Calculated properties

wurtzite GaN (space group P63mc), interstitial Co, charge +2, spin 3/2, about C3v symmetry, nucleus: Ga with 4 N at 1.93 to 2.00 Å, 4.03 Å from the atom with the most spin, mean of 3 alike by DFT-HSE06 (remark: the isotropic part lacks core polarization) => principal ⁶⁹Ga hyperfine value (smallest in size) 20.8 MHz, principal ⁶⁹Ga hyperfine value (middle in size) 20.8 MHz, principal ⁶⁹Ga hyperfine value (largest in size) 28.1 MHz